Calculated properties

Within rev-vdW-DF2, the reaction CH2NH2* → CH2* + NH2* on Si-terminated Mo5Si3(110) is found to have a d(C–N) at the transition state for the bond being cleaved of 2.30 Å, an imaginary frequency of the transition state (magnitude, rigid slab) of 251 cm^-1, a net charge on the adsorbate at the saddle point (Bader partitioning) of -1.04 e and a zero-point energy correction to the forward activation energy of -0.18 eV. the CH$_{2}$N* → CH$_{2}$* + N* step on a η2-CuAl(001) slab with Al/Cu termination, Miller indices referred to axes b < c < a was studied in rev-vdW-DF2 (remark: a structure isn't fully relaxed), where its d(C–N) at the transition state for the bond being cleaved equals 2.47 Å, its imaginary frequency of the transition state (magnitude, rigid slab) equals 203 cm^-1, its net charge on the adsorbate at the saddle point (Bader partitioning) equals -2.41 e and its zero-point energy correction to the forward activation energy equals -0.13 eV. Within rev-vdW-DF2, CHNH* → CH* + NH* on D0₂₃ ZrAl$_{3}$(110) (Al-terminated) is found to have a d(C–N) at the transition state for the bond being cleaved of 2.05 Å, an imaginary frequency of the transition state (magnitude, rigid slab) of 427 cm^-1, a net charge on the adsorbate at the saddle point (Bader partitioning) of -2.42 e and a zero-point energy correction to the forward activation energy of -0.11 eV. CH$_{3}$NH$_{2}$* dissociation into CH$_{3}$* + NH$_{2}$* on ScSi(010) with a mixed Sc/Si termination (c < a < b) was studied in rev-vdW-DF2, where its d(C–N) at the transition state for the bond being cleaved equals 2.17 Å, its imaginary frequency of the transition state (magnitude, rigid slab) equals 476 cm^-1, its net charge on the adsorbate at the saddle point (Bader partitioning) equals -0.62 e and its zero-point energy correction to the forward activation energy equals -0.20 eV.